Computed values

With GGA-PBEsol, we obtain for trigonal Ga$_6$P$_2$AsSb$_3$ (P3m1) ((0001)-plane biaxial strain: +2%, cell clamped out of plane) an energy relative to the unstrained cell of 9.038 meV/atom and a mean in-plane stress, positive in tension of 2.776 GPa.
Calculations on rhombohedral In$_4$Te$_2$SeS (R3m) (under biaxial strain of +1.5% in the (0001) plane) with LDA yield an energy relative to the unstrained cell of 2.694 meV/atom and a mean in-plane stress, positive in tension of 0.930 GPa.
Calculations on monoclinic Li$_2$SnGeS$_4$ (Cm) (under biaxial strain of -1.5% in the (100) plane) with LAK yield an energy relative to the unstrained cell of 2.905 meV/atom and a mean in-plane stress, positive in tension of -1.334 GPa.
Calculations on TaNb3Co4P4 (Pm) (+6.75% shear strain between [100] and [001]) with MACE-MPA-0 (machine-learned potential) yield an energy relative to the unstrained cell of 23.64 meV/atom and a shear stress of 8.609 GPa.
Calculations on hexagonal zinc telluride (P6$_3$mc) ((0001)-plane biaxial strain: +2%, cell clamped out of plane) with r²SCAN (remark: doubtful) yield an energy relative to the unstrained cell of 7.820 meV/atom.
Calculations on tetragonal Nb$_5$V$_2$ (I4/mmm) (under biaxial strain of -2.4% in the (001) plane) with SevenNet-l3i5 (machine-learned potential) yield an energy relative to the unstrained cell of 8.659 meV/atom and a mean in-plane stress, positive in tension of -3.298 GPa.
Calculations on tetragonal YCoGa$_5$ (P4/mmm) (under biaxial strain of +0.75% in the (001) plane) with MACE-MPA-0 (machine-learned potential) yield an energy relative to the unstrained cell of 0.984 meV/atom and a mean in-plane stress, positive in tension of 1.192 GPa.
Calculations on monoclinic Pd$_3$Cu$_7$ (C2/m) (uniaxial strain ε = -2.4% along [001]) with MACE-MPA-0 (machine-learned potential) yield an energy relative to the unstrained cell of 4.110 meV/atom and a uniaxial stress, positive in tension of -4.382 GPa.
Calculations on tetragonal Ba$_2$Mg$_4$GaSn$_3$ (P$\bar{4}$m2) (+1.5% strain along the [001] axis, no transverse cell relaxation) with PET-OMat-S (machine-learned potential) yield an energy relative to the unstrained cell of 1.247 meV/atom and a uniaxial stress, positive in tension of 0.928 GPa.
Calculations on tetragonal ScPb$_2$TaO$_6$ (P4/mbm) (uniaxial strain ε = -3% along [100]) with GGA-PBEsol yield an energy relative to the unstrained cell of 8.517 meV/atom and a uniaxial stress, positive in tension of -6.669 GPa.
With Stillinger-Weber (force field), we obtain for orthorhombic HgZn$_4$S$_3$Se$_2$ (Imm2) (under biaxial strain of -2.4% in the (100) plane) an energy relative to the unstrained cell of 9.843 meV/atom and a mean in-plane stress, positive in tension of -3.033 GPa.
Calculations on rhombohedral GaBPAs (R3m) (under biaxial strain of +2.4% in the (0001) plane) with r²SCAN yield an energy relative to the unstrained cell of 13.94 meV/atom and a mean in-plane stress, positive in tension of 5.304 GPa.